DFT results

formula, system, theory, remark, adsorption energy (negative if bound) [eV]
Hf(NEtMe)4 adsorbed on α-cristobalite SiO2(101) with 4.9 single silanols per nm², "coverage 0.61 per nm², intact", rev-vdW-DF2//r²SCAN+rVV10, "the same calculation in r2SCAN+rVV10 missed its lab check; at best metastable, as a reacted form is lower in r2SCAN+rVV10", -0.96